Q: What does optB86b-vdW give for Mn7ZnN2 (P4/mmm)?
A: The surface energy γ of the lowest-energy face in its most stable termination is 1.61 J/m2 and the electron work function for the energetically most favorable surface orientation and termination is 4.45 eV.

Task: estimate the r2SCAN result for La3Sn2O (Pnma, No. 62).
Answer: surface energy γ of the lowest-energy face in its most stable termination 0.61 J/m2 and electron work function for the energetically most favorable surface orientation and termination 3.34 eV

Q: What does r2SCAN give for Mn3Zn11 (Cmmm)?
A: The surface energy γ of the lowest-energy face in its most stable termination is 1.07 J/m2.

Task: estimate the r2SCAN result for Sc5Rh2In4 (Pbam).
Answer: surface energy γ of the lowest-energy face in its most stable termination 0.89 J/m2 and electron work function for the energetically most favorable surface orientation and termination 4.41 eV

Q: What does r2SCAN give for Ni5Ga6 (Immm, No. 71)?
A: The surface energy γ of the lowest-energy face in its most stable termination is 1.19 J/m2 and the electron work function for the energetically most favorable surface orientation and termination is 4.83 eV.

Q: What does r2SCAN+rVV10 give for MgTi4Co5 (P4/mmm, No. 123)?
A: The surface energy γ of the lowest-energy face in its most stable termination is 0.80 J/m2 and the electron work function for the energetically most favorable surface orientation and termination is 3.57 eV.

Task: estimate the r2SCAN+rVV10 result for CoP2O6 (C2/c).
Answer: surface energy γ of the lowest-energy face in its most stable termination 0.81 J/m2

Q: What does r2SCAN give for TiTa3N6 (P21/m)?
A: The surface energy γ of the lowest-energy face in its most stable termination is 0.80 J/m2 and the electron work function for the energetically most favorable surface orientation and termination is 4.31 eV.

Q: What does r2SCAN give for Sc3Mg4Al (Immm)?
A: The surface energy γ of the lowest-energy face in its most stable termination is 0.72 J/m2 and the electron work function for the energetically most favorable surface orientation and termination is 3.87 eV.

Q: What does r2SCAN give for Y2B3C2 (Cmmm)?
A: The surface energy γ of the lowest-energy face in its most stable termination is 1.31 J/m2 and the electron work function for the energetically most favorable surface orientation and termination is 2.87 eV.

Task: estimate the r2SCAN+rVV10 result for NaNb6Te8 (P-3, No. 147).
Answer: surface energy γ of the lowest-energy face in its most stable termination 0.33 J/m2 and electron work function for the energetically most favorable surface orientation and termination 4.74 eV

Q: What does r2SCAN give for Y3GaC (Pm-3m, No. 221)?
A: The surface energy γ of the lowest-energy face in its most stable termination is 1.00 J/m2 and the electron work function for the energetically most favorable surface orientation and termination is 2.76 eV.

Task: estimate the r2SCAN result for Ti8C4O3 (C2/m).
Answer: surface energy γ of the lowest-energy face in its most stable termination 1.63 J/m2

Task: estimate the r2SCAN result for Ti6ON (P-31c, No. 163).
Answer: surface energy γ of the lowest-energy face in its most stable termination 1.97 J/m2 and electron work function for the energetically most favorable surface orientation and termination 3.87 eV

Q: What does r2SCAN give for Ca5Pt2Sb (I4/mcm, No. 140)?
A: The surface energy γ of the lowest-energy face in its most stable termination is 0.41 J/m2 and the electron work function for the energetically most favorable surface orientation and termination is 2.72 eV.

Task: estimate the r2SCAN+rVV10 result for Fe7Co2 (P-3m1, No. 164).
Answer: surface energy γ of the lowest-energy face in its most stable termination 2.93 J/m2 and electron work function for the energetically most favorable surface orientation and termination 5.01 eV

Q: What does PBEsol give for ZrTaSb (I4/mmm)?
A: The surface energy γ of the lowest-energy face in its most stable termination is 0.93 J/m2 and the electron work function for the energetically most favorable surface orientation and termination is 4.24 eV.

Q: What does r2SCAN+rVV10 give for titanite-type CaSi2O5 (C2/c, No. 15)?
A: The surface energy γ of the lowest-energy face in its most stable termination is 0.77 J/m2.

Q: What does r2SCAN give for LaZr4Se8 (R-3m)?
A: The surface energy γ of the lowest-energy face in its most stable termination is 0.04 J/m2 and the electron work function for the energetically most favorable surface orientation and termination is 5.01 eV.

Q: What does r2SCAN+rVV10 give for LaAl3Ge3 (R-3)?
A: The surface energy γ of the lowest-energy face in its most stable termination is 0.94 J/m2.

Q: What does r2SCAN give for Y3IrGa3Ge2 (P-62m, No. 189)?
A: The surface energy γ of the lowest-energy face in its most stable termination is 0.93 J/m2 and the electron work function for the energetically most favorable surface orientation and termination is 4.07 eV.

Task: estimate the r2SCAN+rVV10 result for Zr3Bi2Te (Cmcm, No. 63).
Answer: surface energy γ of the lowest-energy face in its most stable termination 0.74 J/m2

Q: What does r2SCAN give for anti-ThCr2Si2-type La2BiO2?
A: The surface energy γ of the lowest-energy face in its most stable termination is 0.72 J/m2.

Task: estimate the r2SCAN result for Y3InN2 (P63/mmc).
Answer: surface energy γ of the lowest-energy face in its most stable termination 1.31 J/m2 and electron work function for the energetically most favorable surface orientation and termination 4.38 eV